Simulation summary

| Formula | Symmetry | Method | Result |
|---|---|---|---|
| SrZn3Sn2 | C2/m | r²SCAN | mean Bader atomic volume of strontium 20.5 Å³; mean Bader atomic volume of zinc 19.6 Å³; mean Bader atomic volume of tin 31.3 Å³ |
| PrGa2Al2 | I4/mmm | r²SCAN | mean Bader atomic volume of praseodymium 22.0 Å³; mean Bader atomic volume of gallium 26.3 Å³; mean Bader atomic volume of aluminum 12.3 Å³ |
| Sc4Cd3Al | P4/mmm | r²SCAN | mean Bader atomic volume of scandium 13.1 Å³; mean Bader atomic volume of cadmium 29.8 Å³; mean Bader atomic volume of aluminum 27.9 Å³ |
| NbRh3Ga2 | P4/mmm | r²SCAN | mean Bader atomic volume of niobium 13.8 Å³; mean Bader atomic volume of rhodium 16.7 Å³; mean Bader atomic volume of gallium 10.7 Å³ |
| HfZrCuZn | P4mm | r²SCAN | mean Bader atomic volume of hafnium 15.7 Å³; mean Bader atomic volume of zirconium 16.6 Å³; mean Bader atomic volume of copper 18.5 Å³; mean Bader atomic volume of zinc 19.4 Å³ |
| Au2GeSb | Pmmn | r²SCAN | mean Bader atomic volume of gold 22.1 Å³; mean Bader atomic volume of germanium 17.8 Å³; mean Bader atomic volume of antimony 24.8 Å³ |
| hexagonal FeInO3 | P63/mmc | r²SCAN+U | mean Bader atomic volume of iron 8.6 Å³; mean Bader atomic volume of indium 11.6 Å³; mean Bader atomic volume of oxygen 13.0 Å³ |
| ScCuZn2 | F-43m | r²SCAN | mean Bader atomic volume of scandium 10.8 Å³; mean Bader atomic volume of copper 16.7 Å³; mean Bader atomic volume of zinc 16.1 Å³ |